Simulation summary

crystal	symmetry	case	method	result
Au1 Mn1 Pt1	Imm2	(001) surface plane	r²SCAN	γ_surf 1.4 J/m²
Te3 Th1 Tl2	P63/mcm	-	r²SCAN+rVV10	density 7.63 g/cm³; energy relative to the most stable decomposition products 7 meV per atom; cohesive energy 4.01 eV per atom